Calculated properties

Calculations on the post-reaction complex for the gas-phase ligand metathesis HfF4 + SiH2Cl2 → HfClF3 + SiH2ClF (singlet) with ωB97X-D3(BJ) yield a silicon–fluorine distance for the bond that the reaction forms of 1.64 Å and a Mayer bond index of the Si-F bond that the reaction creates of 0.88. Calculations on the precursor complex in the gas-phase ligand metathesis of AlF3 with SiH3N(CH3)2 yielding Al(N(CH3)2)F2 and SiH3F (singlet) with ωB97X-D3(BJ) yield a silicon–fluorine distance for the bond that the reaction forms of 3.31 Å and a Mayer bond index of the Si-F bond that the reaction creates of 0.00. With B3LYP-D4/C-PCM, we obtain for the second transition state in the aqueous cleavage of the Si-F bond of Si(SiH3)3-F (a cluster model of silicon after a halogen's etch) by water (helped by NH3) (3 further explicit waters, etchant at 1 mol/L, associative path; at this point: Si-F breaks) a d(Si–F) for the bond to the leaving group of 2.236 Å and an imaginary frequency (absolute value) of 81 cm^-1. With B3LYP-D4/C-PCM, we obtain for the second transition state in the aqueous cleavage of the Si-F bond of Si(OSiH3)3-F (a cluster model of fluorinated SiO2) by acid hydrolysis with H3O⁺ (3 further explicit waters, etchant at 1 mol/L, associative path; at this point: Si-F breaks and 2 H transfers) a d(Si–F) for the bond to the leaving group of 2.303 Å and an imaginary frequency (absolute value) of 237 cm^-1.